Computed values

Zr3Ge3Si6N16 [P1, No. 1] was studied in PET-OMat-S+D3(BJ) (machine-learned potential), where its bulk modulus equals 155 GPa.
LaNaSbI [P4/mmm, No. 123] was studied in PBE, where its bulk modulus equals 33 GPa.